Computed values

| crystal | space group | theory | remark | result |
|---|---|---|---|---|
| Sc2Al3 | Fdd2 | r2SCAN | - | elongation of the equilibrium crystal shape 1.03; flatness of the equilibrium crystal habit 1.023; Wulff area fraction of the main facet family 27 %; surface energy weighted by Wulff facet area fractions 1.41 J/m^2; nanoparticle formation energy (size 5 nm) -0.243 eV/atom; sphericity (Wulff construction) 0.97 |
| V2P | Pnma | r2SCAN+rVV10 | - | elongation of the equilibrium crystal shape 1.07; flatness of the equilibrium crystal habit 1.03; Wulff area fraction of the main facet family 38 %; surface energy weighted by Wulff facet area fractions 2.323 J/m^2; nanoparticle formation energy (size 5 nm) -0.659 eV/atom; sphericity (Wulff construction) 0.94 |
| Bi2Sb2S3 | R-3m | r2SCAN+D4 | - | elongation of the equilibrium crystal shape 1; flatness of the equilibrium crystal habit 3.18; Wulff area fraction of the main facet family 55 %; surface energy weighted by Wulff facet area fractions 0.30 J/m^2; nanoparticle formation energy (size 5 nm) -0.202 eV/atom; sphericity (Wulff construction) 0.73 |
| Y3Pd7As4 | C2/m | r2SCAN | - | elongation of the equilibrium crystal shape 1; flatness of the equilibrium crystal habit 1.05; Wulff area fraction of the main facet family 23 %; surface energy weighted by Wulff facet area fractions 1.132 J/m^2; nanoparticle formation energy (size 5 nm) -0.824 eV/atom; sphericity (Wulff construction) 0.94 |
| HfTi2N3 | Immm | r2SCAN | - | elongation of the equilibrium crystal shape 1; flatness of the equilibrium crystal habit 1; Wulff area fraction of the main facet family 66 %; surface energy weighted by Wulff facet area fractions 1.54 J/m^2; nanoparticle formation energy (size 5 nm) -1.755 eV/atom; sphericity (Wulff construction) 0.81 |
| GaO | Imm2 | r2SCAN | - | elongation of the equilibrium crystal shape 1.03; Wulff area fraction of the main facet family 35 % |
| Pb2SiSe4 | P21/c | r2SCAN+rVV10 | - | elongation of the equilibrium crystal shape 1.01; flatness of the equilibrium crystal habit 1.5; Wulff area fraction of the main facet family 36 %; surface energy weighted by Wulff facet area fractions 0.31 J/m^2; nanoparticle formation energy (size 5 nm) -0.541 eV/atom; sphericity (Wulff construction) 0.875 |
| Ba4GaO | P21/m | r2SCAN | - | elongation of the equilibrium crystal shape 1.02; flatness of the equilibrium crystal habit 1.06; Wulff area fraction of the main facet family 17 %; surface energy weighted by Wulff facet area fractions 0.353 J/m^2; nanoparticle formation energy (size 5 nm) -0.943 eV/atom; sphericity (Wulff construction) 0.94 |
| kesterite Ag2ZnSnTe4 | - | r2SCAN+rVV10 | - | elongation of the equilibrium crystal shape 1.021; flatness of the equilibrium crystal habit 1; surface energy weighted by Wulff facet area fractions 0.43 J/m^2; nanoparticle formation energy (size 5 nm) -0.127 eV/atom; sphericity (Wulff construction) 0.93 |
| Sc6Mg3O | R-3m | r2SCAN | - | elongation of the equilibrium crystal shape 1.03; flatness of the equilibrium crystal habit 1; Wulff area fraction of the main facet family 44 %; surface energy weighted by Wulff facet area fractions 1.007 J/m^2; nanoparticle formation energy (size 5 nm) -0.425 eV/atom; sphericity (Wulff construction) 0.94 |
| Ba2In2Sb3 | C2/m | r2SCAN+rVV10 | - | elongation of the equilibrium crystal shape 1.02; flatness of the equilibrium crystal habit 1.13; Wulff area fraction of the main facet family 14 %; surface energy weighted by Wulff facet area fractions 0.502 J/m^2; nanoparticle formation energy (size 5 nm) -0.665 eV/atom; sphericity (Wulff construction) 0.94 |
| UAl3 | Pm-3m | r2SCAN | with most of the surface rearranged | elongation of the equilibrium crystal shape 1; flatness of the equilibrium crystal habit 1; Wulff area fraction of the main facet family 58 %; surface energy weighted by Wulff facet area fractions 1.442 J/m^2; nanoparticle formation energy (size 5 nm) -0.065 eV/atom; sphericity (Wulff construction) 0.97 |
| NdCo9Si2 | I41/amd | r2SCAN | - | elongation of the equilibrium crystal shape 1.062; flatness of the equilibrium crystal habit 1; surface energy weighted by Wulff facet area fractions 2.06 J/m^2; nanoparticle formation energy (size 5 nm) 0.007 eV/atom; sphericity (Wulff construction) 0.98 |
| La3Sc | Pm-3m | r2SCAN+rVV10 | - | elongation of the equilibrium crystal shape 1; flatness of the equilibrium crystal habit 1; surface energy weighted by Wulff facet area fractions 1.035 J/m^2; nanoparticle formation energy (size 5 nm) 0.311 eV/atom; sphericity (Wulff construction) 0.96 |
| Ga7AlAs8 | F-43m | r2SCAN+rVV10 | - | elongation of the equilibrium crystal shape 1; flatness of the equilibrium crystal habit 1; surface energy weighted by Wulff facet area fractions 0.889 J/m^2; nanoparticle formation energy (size 5 nm) -0.296 eV/atom; sphericity (Wulff construction) 0.92 |
| CdZn7Se8 | F-43m | r2SCAN+rVV10 | - | elongation of the equilibrium crystal shape 1; flatness of the equilibrium crystal habit 1; Wulff area fraction of the main facet family 97 %; surface energy weighted by Wulff facet area fractions 0.536 J/m^2; nanoparticle formation energy (size 5 nm) -0.703 eV/atom; sphericity (Wulff construction) 0.91 |